Calculated properties

Si(110) with an overlayer of SiO<sub>2</sub>, Si atom (bonded to 2 H at 1.48 to 1.50 Å and 2 Si at 2.33 to 2.34 Å; bonded to the added H; 0.1 Å into the Si from the interface) at interstitial H (charge -1; 1.3 Å into the amorphous SiO2 from the interface) in a stack; PBEsol ΔSCF on HSE06 geometries (remark: atoms' shifts narrowly missed their lab check; one small model of the interface; the frozen core made Si's shifts 12% too large in test molecules); Si 2p BE shift (zero at the mean line inside defect-free Si) -0.45 eV; initial-state component of the Si 2p binding-energy shift, referenced to the average peak position inside the pristine silicon -0.96 eV; final-state contribution to the Si 2p core-level shift relative to the mean line inside defect-free Si 0.51 eV